First-principles data

formula & symmetry & system & functional & remark & result \\
\hline
hydroxyl-terminated hexagonal La$_{2}$O$_{3}$(0001) with a surface OH density of 10.0 nm⁻² & - & reaction O-H* + O-La(OH)2* → (O)2La(OH)* + H2O (condensation; following O-H* + LaCp3 → O-La(C5H5)2* + CpH and then O-La(C5H5)2* + H2O → O-La(C5H5)(OH)* + CpH and then O-La(C5H5)(OH)* + H2O → O-La(OH)2* + CpH; the grafted La is bonded to one O and two OH of the surface), 1.20 nm² cell & transition-state theory on HSE06-D3(BJ)//r²SCAN+rVV10 & not checked against measurements; the products lie above the transition state & log10 of the rate constant of crossing the barrier in s⁻¹ (100 °C) 2.9; log10 of the rate constant of crossing the barrier in s⁻¹ (200 °C) 4.7; log10 of the rate constant of crossing the barrier in s⁻¹ (300 °C) 5.8; log10 of the rate constant of crossing the barrier in s⁻¹ (400 °C) 6.6 \\
ZnS & F-43m & Mg on Zn's site at the intrinsic stacking fault on (111), charge 0 & PBEsol on r²SCAN geometries & not checked against measurements & segregation energy (on the site nearest the fault plane, negative if bound) -0.026 eV \\
monoclinic HfO$_{2}$ & P2$_{1}$/c, No. 14 & silicon substituting for hafnium next to tungsten substituting for hafnium, net spin 1 μB at charge -1 and 2 μB at charge -2, in a metastable form at charge -1 & DD-r²SCAN + one-dimensional multiphonon theory with HSE06 coupling & may be a broken-symmetry spin state; a lower electronic state was found; other routes probably dominate; such values missed their lab check badly, and real capture can be far faster & direct multiphonon capture cross-section at 300 K (electron capture at charge -1) 1.4e-18 cm² \\
C dangling bond (backed by three Si, a C adatom over a second-layer C) with N in place of the C near the interface of SiO2 on the polar faces of 4H-SiC & - & 0.4 Å into the amorphous SiO2 from interface 1, the Si face, (0001), of 4H-SiC against SiO2 & r²SCAN & one site in one model; a metastable level in HSE06; includes a wider rearrangement of the stack; the carrier is trapped on other atoms nearby; the same calculation in HSE06 missed its lab check & transition level above valence band of 4H-SiC (0/-1) 1.61 eV \\
the reaction SiCl2F2* → SiClF2* + Cl* on Si-terminated ZrSi2(021) (axes c < a < b) & - & - & harmonic transition-state theory on optB88-vdW//rev-vdW-DF2 & the same calculation in rev-vdW-DF2 missed its lab check on barriers; DFT didn't follow the whole path & log10 of the forward rate constant in s⁻¹ (200 °C) 8.7; log10 of the forward rate constant in s⁻¹ (300 °C) 9.3; log10 of the forward rate constant in s⁻¹ (400 °C) 9.7; log10 of the backward rate constant in s⁻¹ (300 °C, per site at unit coverages) -3.0; log10 of the reaction probability per collision from the gas (300 °C) -3.7 \\
the reaction Si3H8* → SiH3SiH2SiH2* + H* on Si-terminated tetragonal MoSi2(112) precovered with 14.5 F per nm² & - & 1.24 nm² cell & harmonic transition-state theory on r²SCAN+rVV10//rev-vdW-DF2 & the same calculation in rev-vdW-DF2 missed its lab check on clean surfaces' barriers; the surface itself rearranges; the layer rearranges into a lower form than its reference; the layer has a lower arrangement that the search missed; the barrier may be far too high, as the path may not begin at the reactant's lowest pose; counts from the reactant's rearranged layer; the top may be too high, as its layer is in a higher form than the reactant's; may include a further rebuilding of the surface & log10 of the forward rate constant in s⁻¹ (200 °C) -5.3; log10 of the forward rate constant in s⁻¹ (300 °C) -2.4; log10 of the forward rate constant in s⁻¹ (400 °C) -0.3 \\
otherwise H-terminated Ge(001)-(2×1) & - & reaction AsH2* + H* → AsH* + H2(g) (elimination from an adsorbed fragment; the group's H leaves with the other site's H) at the two atoms of one dimer (Ge-AsH2 and Ge-H), 2.56 nm² cell & transition-state theory on rev-vdW-DF2//r²SCAN+rVV10 & not checked against measurements; its electronic state is in doubt & log10 of the rate constant of crossing the barrier in s⁻¹ (300 °C) 1.5; log10 of the rate constant of crossing the barrier in s⁻¹ (400 °C) 3.4; log10 of the rate constant of crossing the barrier in s⁻¹ (500 °C) 4.8 \\
gaseous Ti(NMe2)3(OSiH3) & - & name: tris(dimethylamido)(siloxo)titanium & G0W0@ωB97X-D3(BJ)//ωB97X-D3(BJ) & not checked against measurements & binding energy of occupied level 1 (counted from the highest, with levels of like energy grouped) 8.2 eV; binding energy of occupied level 2 (counted from the highest, with levels of like energy grouped) 8.4 eV; binding energy of occupied level 3 (counted from the highest, with levels of like energy grouped) 10.7 eV; binding energy of occupied level 4 (counted from the highest, with levels of like energy grouped) 11.1 eV; binding energy of occupied level 5 (counted from the highest, with levels of like energy grouped) 11.3 eV; binding energy of occupied level 6 (counted from the highest, with levels of like energy grouped) 12.9 eV \\
amorphous gallium-zinc oxide (1:1 Ga:Zn) & - & Zn atom (bonded to 5 O; 2.56 Å from the defect) at interstitial H (charge +1; as a hydroxyl; nearest metals Ga at 2.4 Å, Zn at 2.6 Å, Zn at 2.6 Å, Ga at 2.6 Å and Zn at 2.7 Å) & LAK on r²SCAN geometries & such values missed their lab check; a learned potential made the glass & quadrupole coupling C_Q of ⁶⁷Zn -36.9 MHz \\
WC & P-6m2, No. 187 & WC-type structure, in compression along [2-1-10], other stresses relaxed & r²SCAN & - & transverse strain (along [0001], at 0.8% compressive strain) 0.1 %; transverse strain (along [0001], at 2% compressive strain) 0.2 %; transverse strain (along [0001], at 4% compressive strain) 0.5 %; transverse strain (along [0001], at 6% compressive strain) 0.8 %; transverse strain (along [0001], at 8% compressive strain) 1.1 %; transverse strain (along [0001], at 10% compressive strain) 1.5 % \\
Cu substituting for Co at the coincidence interface of B20 CoSi(001) with Ta-terminated WC-type TaN(0001) & - & one solute atom per 1.54 nm², matched at 8:21 surface cells, rotated by 0°, TaN strained by -0.5% and -1.5% & GGA-PBEsol & the same calculation in r2SCAN missed its lab check; an idealized interface, with no sites tried inside the TaN; the interface was relaxed in a higher electronic state; the conductor would break within itself first & Rice-Wang change in the work of separation per solute atom (negative if embrittling) (solute on the TaN fracture surface) 0.82 eV \\
amorphous indium-gallium oxide (1:5 In:Ga) & - & Ga atom (bonded to 4 O; 3.14 Å from the defect) at an O vacancy holding one H (charge -1; as H on metal; the missing O was bonded to 1 In and 2 Ga; nearest metals Ga at 1.7 Å, In at 1.9 Å, Ga at 2.1 Å, Ga at 3.1 Å and Ga at 3.6 Å) & LAK on r²SCAN geometries & such values missed their lab check; a learned potential made the glass; metals trap two of the electrons, and in HSE06 such forms are almost never as stable as charge +1; the sign means little, as η is near 1 & quadrupole coupling C_Q of ⁷¹Ga -17.2 MHz \\
pristine Cu(111) & - & surface Cu atom (bonded to 9 Cu, and to N of the adsorbate; 0.2 Å above the adsorbate-free surface's top heavy atom) beside intact adsorbed As(NMe2)3, coverage 1.14 per nm² & r²SCAN on r²SCAN+rVV10 geometries & - & Bader charge of Cu (ground state) 0.15 e; Bader charge of Cu (with the core hole, counting its charge) 0.65 e \\
amorphous Ga-Zn oxide (Ga:Zn = 1:2) & - & Ga atom (bonded to 4 O; 3.47 Å from the defect) at interstitial H (charge -1; as a hydroxyl; nearest metals Ga at 2.3 Å, Zn at 2.4 Å, Zn at 2.6 Å, Zn at 2.7 Å and Zn at 3.0 Å) & HSE06 on r²SCAN geometries & such values missed their lab check; a learned potential made the glass; metals trap two of the electrons, and in HSE06 such forms are almost never as stable as charge +1; includes a lasting rearrangement of the glass & quadrupole coupling C_Q of ⁷¹Ga 15.1 MHz \\
HfC & Fm-3m, No. 225 & interstitial fluorine atom, most stable site, F takes a site of C and pushes that atom out, F next to 6 Hf and 1 C, host C displaced off the lattice sites, F taken from HF with release of H2 & PBEsol on rescaled r²SCAN geometries & not checked against measurements & solution energy (without zero-point energy) 3.11 eV; solution energy (with zero-point energy from r2SCAN) 3.05 eV \\
a-InGaZnO (In:Ga:Zn = 1:4:1) & - & Ga atom (bonded to 4 O; 3.43 Å from the defect) at interstitial H (charge -1; as H on metal; nearest metals Zn at 1.6 Å, Ga at 1.8 Å, Ga at 2.4 Å, Ga at 2.8 Å and Ga at 2.9 Å) & r²SCAN & not checked against measurements; a learned potential made the glass; usually not the lowest form at this charge; includes a lasting rearrangement of the glass; without the cell's charged background, about 0.2 eV higher per unit of positive charge; with the core hole its sign may differ & initial-state Ga 1s binding-energy shift (relative to its element's mean in the defect-free film) 0.00 eV; initial-state Ga 1s binding-energy shift (relative to the same atom without the defect) -0.45 eV \\